{"formula": "decomposition of adsorbed CCC to adsorbed C2 and adsorbed atomic carbon on the Ru(10-15) surface", "xc": "rev-vdW-DF2", "remark": "this method missed its lab check", "transition-state energy relative to the adsorbed reactant [eV]": 0.94}